Computed values

Sr2CoSbO6 (I4/mmm)
functional: r2SCAN+U
effective mass of electrons: 9.50 mₑ

LaPS (Pnma)
functional: DFT-r2SCAN
effective mass of electrons: 0.37 mₑ

C₆H₂N₃Cl₃ (P2₁)
functional: r2SCAN+rVV10
effective mass of electrons: 5.90 mₑ

Cs4BiSbCl12 (I41/amd)
functional: r2SCAN+rVV10
effective mass of electrons: 8.70 mₑ

indium(III) selenide (I4₁/amd)
functional: r2SCAN+rVV10
effective mass of electrons: 0.12 mₑ
observed: In2Se3 (phase not stated): electron mass 0.24 m_e

Cs₄AuHF₂ (P2/m)
functional: r2SCAN+rVV10
effective mass of electrons: 0.69 mₑ

CsSbCl4 (C2/m)
functional: r2SCAN+rVV10
effective mass of electrons: 1.70 mₑ

Li₄PbPdO₆ (C2)
functional: DFT-r2SCAN
effective mass of electrons: 1.70 mₑ

TiMnCoGe (F-43m)
functional: DFT-r2SCAN
effective mass of electrons: 2.40 mₑ

Tl₄Ta₂S₁₁ (P1̄)
functional: r2SCAN+rVV10
effective mass of electrons: 3.90 mₑ

cattiite (Mg₃(PO₄)₂·22H₂O)
functional: r2SCAN+rVV10
effective mass of electrons: 0.52 mₑ

AgMnCrCl₆ (P3̄1c)
functional: r2SCAN+U
effective mass of electrons: 3.70 mₑ

Sc₃Ga₅O₁₂ (Ia3̄d)
functional: DFT-r2SCAN
effective mass of electrons: 0.89 mₑ

NaCaBi (P6̄2m)
functional: r2SCAN+rVV10
effective mass of electrons: 0.11 mₑ

SbOF₃ (P2₁2₁2₁)
functional: DFT-r2SCAN
effective mass of electrons: 0.55 mₑ

Li₂PaTaO₆ (P2₁/c)
functional: DFT-r2SCAN
effective mass of electrons: 8.60 mₑ

C₂₁H₁₄BrNO (P1̄)
functional: r2SCAN+rVV10
effective mass of electrons: 5.60 mₑ

Tl₃US₄ (Cmmm)
functional: r2SCAN+rVV10
effective mass of electrons: 7.80 mₑ

Ca2ZrTiO6 (P21/c)
functional: DFT-r2SCAN
effective mass of electrons: 1.20 mₑ

KCaBeCl5 (C2/c)
functional: r2SCAN+rVV10
effective mass of electrons: 0.66 mₑ

barium triselenide (Pc)
functional: r2SCAN+rVV10
effective mass of electrons: 0.53 mₑ

PbLa₂Br₂ (P3̄m1)
functional: r2SCAN+rVV10
effective mass of electrons: 0.39 mₑ

Bi₄GeSe₇ (P3̄m1)
functional: r2SCAN+rVV10
effective mass of electrons: 0.20 mₑ

Ti₂Pt₂GaSb (I4̄2d)
functional: DFT-r2SCAN
effective mass of electrons: 0.81 mₑ

KSeH (P2₁/m)
functional: r2SCAN+rVV10
effective mass of electrons: 0.38 mₑ

KNaWS₄ (P2₁/m)
functional: r2SCAN+rVV10
effective mass of electrons: 0.98 mₑ

PbBi₂Po₄ (R3̄m)
functional: r2SCAN+rVV10
effective mass of electrons: 0.08 mₑ

Ra₂AgIO₆ (Fm3̄m)
functional: DFT-r2SCAN
effective mass of electrons: 0.30 mₑ

Na₂Co(NO₃)₄ (P2₁/c)
functional: r2SCAN+U
effective mass of electrons: 21.00 mₑ

ZnCr₂TiO₆ (R3)
functional: r2SCAN+U
effective mass of electrons: 4.30 mₑ

CuFe₅O₈ (F4̄3m)
functional: r2SCAN+U
effective mass of electrons: 1.90 mₑ

KTlCdF6 (P312)
functional: DFT-r2SCAN
effective mass of electrons: 0.79 mₑ